DFT results

Formula, Symmetry, System, Method, Remark, Result
tetragonal ReIrAl3, I4_1/amd, -, r2SCAN meta-GGA, -, calculated E_gap 0.00 eV
LaAcCoAlO6, P21/m, "(11-2) surface, no spin", r2SCAN meta-GGA, -, γ_surf 1.66 J m⁻²
rhombohedral In2Nb4N3, R-3m, "neutral In vacancy defect, In-rich limit", r2SCAN meta-GGA, -, formation energy E_f 1.15 eV
orthorhombic Cs2Se2, Pbam, -, r²SCAN+rVV10, -, calculated E_gap 1.60 eV
monoclinic MgFeGe2O6, C2/c, -, r²SCAN+U, -, B0 132 GPa
monoclinic PbSn3O8(201) slab, P2/m, -, r²SCAN+rVV10, -, valence band maximum below the vacuum level 7.54 eV
tetragonal MgBe3Po2Te2, P-4m2, -, G0W0@r²SCAN, -, G₀W₀ onset energy for fast impact ionization by hot electrons 6.5 eV; onset energy of fast impact ionization for holes (G0W0) 10.9 eV; G0W0 electron lifetime at 15 eV above the CBM 0.55 fs; one-shot GW band gap adopted for the impact-ionization rate calculation 2.92 eV
monoclinic Li2Ta5Ru3Ir3Al2Sn3(201) slab, C2, -, r2SCAN meta-GGA, may be polar, γ_surf 2.29 J m⁻²
tetragonal Rh3Ga4(112) slab, P4/mmm, -, r²SCAN+rVV10, -, E_vac − EF 4.87 eV
NbCu3Po4, P-43m, -, r2SCAN meta-GGA, -, high-frequency dielectric constant ε∞ (r2SCAN) 10.53
monoclinic MnCo10Al9, P2_1/m, -, r2SCAN meta-GGA, -, density ρ 6.46 g/cm³; signed distance to the hull of all other phases (positive above) 8 meV atom⁻¹; E_coh 4.63 eV atom⁻¹; DOS at EF 0.26 per eV per atom
NaMnSi2O6, C2/c, "(110) surface, on: anion", r2SCAN meta-GGA, -, H adsorption energy at an anion site -0.82 eV